Calculated properties

a Si vacancy near the interface of SiO2 on 4H-SiC(11-20) (2.3 Å into the 4H-SiC from interface 1, at a site bonded to 4 C) was studied in HISS (remark: one site in one model; the defect moves or rebonds away from this site; the same calculation in HSE06 missed its lab check), where its -1/-2 trap level above the valence band edge of 4H-SiC equals 3.02 eV.